[DFT-PBE] rutile vanadium dioxide (No. 136), (001) surface, slab thickness = 4.2 Å: density of states within about 0.2 eV of the Fermi level = 0.301 states/eV per atom, spin polarisation near the Fermi level = 99.38 %, largest spin moment on one atom = 0.899 μB
[DFT-PBE] NiZnSn8 (No. 21), (100) surface, slab thickness = 12.9 Å: density of states within about 0.2 eV of the Fermi level = 0.508 states/eV per atom
[PBE+D3(BJ)] SnAl2 (No. 180): density of states within about 0.2 eV of the Fermi level = 0.463 states/eV per atom
[DFT-PBEsol] LiHg3 (No. 194), (0001) surface, slab thickness = 7.2 Å (remark: doubtful): density of states within about 0.2 eV of the Fermi level = 0.438 states/eV per atom
[DFT-PBE] CoFe (No. 166): density of states within about 0.2 eV of the Fermi level = 1.090 states/eV per atom, mean Fermi velocity = 2.895 10⁵ m/s, spin polarisation near the Fermi level = -64.20 %, largest spin moment on one atom = 2.488 μB [expt.: Fe0.5Co0.5 (alloy): ordered moment = 2.9 μB (for Fe, neutron diffraction)]
[DFT-PBEsol] chromium dioxide, slab cut parallel to the (001) plane, around 7 angstroms thick, outermost oxygen swapped out for selenium: density of states within about 0.2 eV of the Fermi level = 0.515 states/eV per atom, spin polarisation near the Fermi level = 79.71 %, largest spin moment on one atom = 2.630 μB
[DFT-PBEsol] hcp technetium (No. 194), (10-10) surface, slab thickness = 11.8 Å: density of states within about 0.2 eV of the Fermi level = 0.942 states/eV per atom
[DFT-PBE] Ta2NbSi6 (No. 21): density of states within about 0.2 eV of the Fermi level = 0.346 states/eV per atom, shear modulus (Hill average) = 141.3 GPa, Young's modulus (Hill average) = 336.9 GPa, Poisson's ratio (Hill average) = 0.192, longitudinal speed of sound in a polycrystal = 6.878 km/s, transverse speed of sound in a polycrystal = 4.248 km/s
[DFT-PBEsol] γ''-iron mononitride, (110) surface, slab thickness = 4.4 Å (remark: doubtful): density of states within about 0.2 eV of the Fermi level = 0.811 states/eV per atom
[DFT-r2SCAN] rock-salt hafnium mononitride, (001) surface, slab thickness = 4.5 Å: density of states within about 0.2 eV of the Fermi level = 0.425 states/eV per atom
[PW91] hcp Al (P63/mmc), (10-10) surface, 12.3 Å film (remark: doubtful): density of states within about 0.2 eV of the Fermi level = 0.426 states/eV per atom
[DFT-PBEsol] rock-salt titanium mononitride, (110) surface, slab thickness = 4.5 Å: density of states within about 0.2 eV of the Fermi level = 0.531 states/eV per atom
[DFT-r2SCAN] ZrNi4As2 (No. 136), (001) surface, slab thickness = 3.7 Å: density of states within about 0.2 eV of the Fermi level = 0.893 states/eV per atom
[DFT-r2SCAN] HfWO4 (No. 2), (100) surface, slab thickness = 15.0 Å: density of states within about 0.2 eV of the Fermi level = 0.221 states/eV per atom
[DFT-PBEsol] NiCu (No. 187), (11-20) surface, slab thickness = 7.4 Å: density of states within about 0.2 eV of the Fermi level = 1.035 states/eV per atom, spin polarisation near the Fermi level = -59.46 %, largest spin moment on one atom = 0.536 μB
[DFT-PBE] rhombohedral antimony (No. 166), (0001) surface, slab thickness = 18.4 Å: density of states within about 0.2 eV of the Fermi level = 0.106 states/eV per atom
[DFT-PBEsol] TiNiAl4 (No. 38): density of states within about 0.2 eV of the Fermi level = 0.545 states/eV per atom
[DFT (LDA)] C11b niobium disilicide (No. 139): density of states within about 0.2 eV of the Fermi level = 0.317 states/eV per atom, mean Fermi velocity = 6.652 10⁵ m/s
[DFT-PBE] hexagonal close-packed titanium, (10-10) surface, slab thickness = 5.1 Å: density of states within about 0.2 eV of the Fermi level = 2.110 states/eV per atom
[PBE+D3(BJ)] AlVSe2Te2 (No. 6), 2D slab, 1-layer slab: density of states within about 0.2 eV of the Fermi level = 0.472 states/eV per atom, largest spin moment on one atom = 0.963 μB
[DFT-PBEsol] CoNiGeSi3, slab cut parallel to the (11-20) plane, around 8 angstroms thick, outermost cobalt swapped out for platinum: density of states within about 0.2 eV of the Fermi level = 0.196 states/eV per atom
[DFT-PBE] WIrO4 (No. 65), (100) surface, slab thickness = 13.2 Å: density of states within about 0.2 eV of the Fermi level = 0.502 states/eV per atom
[DFT (LDA)] AuAg3 (No. 166), (11-20) surface, slab thickness = 5.8 Å (remark: doubtful): density of states within about 0.2 eV of the Fermi level = 0.413 states/eV per atom
[DFT-PBEsol] MnP-type nickel monosilicide (No. 62), (100) surface, slab thickness = 5.1 Å: density of states within about 0.2 eV of the Fermi level = 0.725 states/eV per atom
[DFT-PBE] WMoGeSi3 (Amm2), (010) surface, 9.1 Å film (remark: doubtful): density of states within about 0.2 eV of the Fermi level = 0.497 states/eV per atom
[PBEsol+D3(BJ)] MgGaN (No. 129), (100) surface, slab thickness = 7.9 Å: density of states within about 0.2 eV of the Fermi level = 0.184 states/eV per atom
[DFT-PBE] fcc Ir (Fm-3m), (110) surface, 4.1 Å film: density of states within about 0.2 eV of the Fermi level = 1.635 states/eV per atom
[MS2] ordered InP0.5As0.5 (No. 166), (11-20) surface, slab thickness = 3.9 Å: density of states within about 0.2 eV of the Fermi level = 0.255 states/eV per atom
[DFT-PBEsol] vacancy-ordered double perovskite cesium hexachlorotungstate(IV): density of states within about 0.2 eV of the Fermi level = 1.352 states/eV per atom
[DFT-PBEsol] Hf2CN (No. 123), (110) surface, slab thickness = 4.5 Å: density of states within about 0.2 eV of the Fermi level = 0.263 states/eV per atom
[DFT (LDA)] HfSe, slab cut parallel to the (11-20) plane, around 9 angstroms thick, outermost selenium swapped out for tellurium: density of states within about 0.2 eV of the Fermi level = 0.610 states/eV per atom
[DFT-PBEsol] Ge2SbAuTe5 (P3m1): density of states within about 0.2 eV of the Fermi level = 0.553 states/eV per atom